Calculated properties

gaseous BCl2, name: boron dichloride by ωB97M-V without VV10//ωB97X-D3(BJ) => dipole moment μ 0.27 D
gaseous Sn(tBu)(NMe2)3, name: (tert-butyl)tris(dimethylamido)tin by ωB97M-V without VV10//ωB97X-D3(BJ) => dipole moment μ 1.31 D
isolated system of one neutral calcium atom and one neutral cesium atom, lowest electronic state found, positive when Cs carries the partial positive charge by scalar-relativistic r2SCAN => electric dipole moment μ(r = 0.25 Å) 0.85 D, electric dipole moment μ(r = 0.3 Å) 0.66 D, electric dipole moment μ(r = 0.35 Å) -0.64 D, electric dipole moment μ(r = 0.4 Å) -1.90 D, electric dipole moment μ(r = 0.45 Å) -1.72 D, electric dipole moment μ(r = 0.5 Å) -1.35 D
isolated system of one neutral titanium atom and one neutral molybdenum atom, lowest electronic state found, positive when Mo carries the partial positive charge by scalar-relativistic r2SCAN => electric dipole moment μ(r = 0.25 Å) 2.63 D, electric dipole moment μ(r = 0.3 Å) 2.24 D, electric dipole moment μ(r = 0.35 Å) 0.38 D, electric dipole moment μ(r = 0.4 Å) -0.82 D, electric dipole moment μ(r = 0.45 Å) -1.95 D, electric dipole moment μ(r = 0.5 Å) -4.54 D
gaseous AlMeCl2(thf), thf: tetrahydrofuran by PBE0-D3(BJ) => μ 6.74 D, E(HOMO) -7.84 eV, calculated E_gap (HOMO-LUMO) 7.29 eV, E_ZPVE 417.1 kJ/mol, S° at T = 298 K 459 J/(mol K), harmonic IR peak position of the most intense band 696 cm-1
gaseous YCl by PBE0-D3(BJ) => μ 2.82 D, E(HOMO) -4.81 eV, calculated E_gap (HOMO-LUMO) 2.87 eV, E_ZPVE 2.2 kJ/mol, S° at T = 298 K 244 J/(mol K), harmonic IR peak position of the most intense band 372 cm-1
gaseous Si6Cl12 (SMILES Cl[Si]1(Cl)[Si](Cl)(Cl)[Si](Cl)(Cl)[Si](Cl)(Cl)[Si](Cl)(Cl)[Si]1(Cl)Cl), from the crystal with space group C2/c, 2 formula units per primitive cell by rev-vdW-DF2 => μ 0.00 D, lowest vibrational frequency in the harmonic approximation 23 cm-1, mean Si-Cl bond length 2.059 Å, mean Si-Si bond length 2.363 Å
gaseous InCl(NEt2), name: chloro(diethylamido)indium by ωB97M-V without VV10//ωB97X-D3(BJ) => dipole moment μ 4.23 D
isolated system of one neutral silicon atom and one neutral rubidium atom, lowest electronic state found, positive when Rb carries the partial positive charge by scalar-relativistic r2SCAN => electric dipole moment μ(r = 1.8 Å) 6.52 D, electric dipole moment μ(r = 2 Å) 6.84 D, electric dipole moment μ(r = 2.2 Å) 5.08 D, electric dipole moment μ(r = 2.4 Å) 6.70 D, electric dipole moment μ(r = 2.6 Å) 7.83 D
an isolated pair of neutral I and Hf atoms, lowest electronic state found, positive if the Hf end is positive by scalar-relativistic r2SCAN => electric dipole moment μ(r = 1.5 Å) 0.63 D, electric dipole moment μ(r = 1.6 Å) 1.33 D, electric dipole moment μ(r = 1.8 Å) 1.04 D, electric dipole moment μ(r = 2 Å) 0.42 D, electric dipole moment μ(r = 2.2 Å) 0.01 D, electric dipole moment μ(r = 2.4 Å) 0.06 D
gaseous MoCl4Br, name: bromotetrachloromolybdenum by ωB97M-V without VV10//ωB97X-D3(BJ) => dipole moment μ 0.96 D
gaseous CH3CHCHN(CH3)CH3 by PBE0-D3(BJ) => molecular dipole moment 1.08 D, HOMO energy (E_HOMO) -5.46 eV, calculated ΔE_HOMO-LUMO 5.29 eV, zero-point energy, E_ZPE 403.8 kJ/mol, standard-state entropy at 298 K 357 J/(mol K)